First-principles data

Q: What does a mean-field microkinetic model on optB88-vdW//rev-vdW-DF2 (worse than guessing on published processes) give for thermal ALD of NbSi2 on Si-terminated NbSi2(10-12) from Nb(N(CH3)2)5, then SiH3N(CH3)2 (doses: 10 Pa for 2 s then 100 Pa for 10 s, with 5 s purges) (remark: this model missed its lab check; growth from the precursor alone may be false; the model has no sink for the precursor's carbon, so any that stays limits growth; saturation is unsure, as dense layers rebuild the surface; no growth of NbSi2, with solid C favoured; that may be false, as this functional puts deposition too far uphill; the precursor alone deposits more if its residues can form a compound; not yet steady)?
A: The net number of Nb atoms deposited per unit area per cycle at 400 °C is 0.026 atoms/nm² and the net number of Si atoms deposited per unit area per cycle at 400 °C is 0.052 atoms/nm².